First-principles data

DFT-r2SCAN predicts that the W-decorated Σ5 (310)[001] symmetric tilt grain boundary in bcc Mo (Mo-site substitution, solute areal density 1.27 nm⁻²) (remark: the solute's site lies off the boundary plane) has a shortest W-Mo contact of 2.64 Å, a Bader partial charge on the W solute of -0.16 e and a grain boundary expansion relative to the clean boundary, measured along the boundary normal of 0.00 Å.